Simulation summary

formula & symmetry & case & method & remark & result \\
\hline
2H-aluminium nitride & - & (C$_\text{N}$–Y$_\text{Al}$) defect complex, charge 0, spin 1/2, about C3v symmetry, nucleus: Al with 3 N at 1.88 to 1.89 Å and 1 C at 1.94 Å, 1.94 Å from the atom with the most spin, mean of 3 alike & r2SCAN on HSE06 geometries & - & quadrupole coupling eQVzz/h of ²⁷Al -3.03 MHz; net spin on the atom (in its Voronoi cell) 0.003 electrons \\
α-Al2O3 & R-3c & Zn on Al's site next to a vacancy of Al, charge -2, spin 1, about C1 symmetry, nucleus: Al with 6 O at 1.83 to 1.96 Å, 4.66 Å from the atom with the most spin & r2SCAN on HSE06 geometries & - & quadrupole coupling eQVzz/h of ²⁷Al -2.43 MHz; net spin on the atom (in its Voronoi cell) -0.004 electrons \\
HfZrO4 & Pc & Al on Hf's site next to W on Hf's site, polar orthorhombic phase, Hf and Zr in alternate (001) planes, charge 0, spin 1/2, about C1 symmetry, nucleus: Al with 6 O at 1.89 to 2.13 Å, part of the defect, 3.76 Å from the atom with the most spin & HSE06 & the sign means little, as η is near 1 & quadrupole coupling eQVzz/h of ²⁷Al 2.88 MHz; field-gradient asymmetry η 0.95 \\
rutile stannic oxide & - & (Al$_\text{Sn}$–Al$_\text{Sn}$) defect complex, charge -1, spin 1/2, about Cs symmetry, nucleus: Al with 6 O at 1.87 to 2.16 Å, part of the defect, 2.16 Å from the atom with the most spin & DD-PBE0 on HSE06 geometries & - & quadrupole coupling eQVzz/h of ²⁷Al -3.91 MHz; net spin on the atom (in its Voronoi cell) -0.007 electrons \\
hexagonal lanthanum(III) oxide & - & (Al$_\text{La}$–V$_\text{O}$) defect complex, charge -1, spin 1/2, on the O site with 4 La at a mean 2.39 Å, about Cs symmetry, nucleus: Al with 3 O at 1.84 to 1.86 Å, part of the defect, 3.93 Å from the atom with the most spin & r2SCAN on HSE06 geometries & - & quadrupole coupling eQVzz/h of ²⁷Al 8.19 MHz; net spin on the atom (in its Voronoi cell) -0.002 electrons \\
zircon-type ZrSiO$_{4}$ & - & (Al$_\text{Si}$–Al$_\text{Si}$) defect complex, charge -1, spin 1/2, about Cs symmetry, nucleus: Al with 4 O at 1.73 Å, part of the defect, 3.3 Å from the atom with the most spin & HSE06 & this charge is never the stable one & quadrupole coupling eQVzz/h of ²⁷Al -9.69 MHz; field-gradient asymmetry η 0.10; net spin on the atom (in its Voronoi cell) -0.001 electrons; net p spin on the atom (in its PAW sphere) -0.001 electrons \\
cubic Y2O3 & Ia-3 & Al on Y's site next to Zr on Y's site, charge 0, spin 1/2, on the Y site with 6 O at a mean 2.28 Å and the Y site with 6 O at a mean 2.28 Å, about C1 symmetry, nucleus: Al with 4 O at 1.82 to 1.86 Å, part of the defect, 3.26 Å from the atom with the most spin & HSE06 & - & quadrupole coupling eQVzz/h of ²⁷Al -10.6 MHz; field-gradient asymmetry η 0.25; net spin on the atom (in its Voronoi cell) 0.008 electrons; net s spin on the atom (in its PAW sphere) 0.004 electrons; net p spin on the atom (in its PAW sphere) 0.001 electrons \\